DFT results

r2SCAN with broken-symmetry determinants run on ClV⁺ center in 3C-SiC under (+0.5, −0.5, +0.5)% strain finished: ΔEST (singlet minus triplet) = 0.17 eV
r2SCAN energies of spin-polarised determinants run on NV⁻ in diamond with cap Ge at (−1.48, +0.27, +0.37)% strain finished: ΔEST (singlet minus triplet) = 0.18 eV